First-principles data

Zn3Pd2Zr (P4mm) by MACE-MPA-0 (machine-learned potential) => ΔEf -0.45 eV/atom
TiCdCu2S4 (I-42m) by PET-MAD-S 1.6 (machine-learned potential) => ΔEf -0.89 eV/atom
Sn4Sr2Te5S (C2/m) by SOGGA (remark: doubtful: it includes the strain energy of another functional's geometry) => ΔEf -0.74 eV/atom
AlPdCuZr (F-43m) by r2SCAN => ΔEf -0.63 eV/atom